Calculated properties

amorphous InGaZnO4 cooled from the melt at 3 K/ps, Zn atom (bonded to 4 O at 1.89 to 2.02 Å), pristine, quenched model 7 by HSE06 on r2SCAN geometries (remark: such values missed their lab check; a learned potential made the glass; the sign means little, as η is near 1) => C_Q (e²qQ/h) of ⁶⁷Zn 20.0 MHz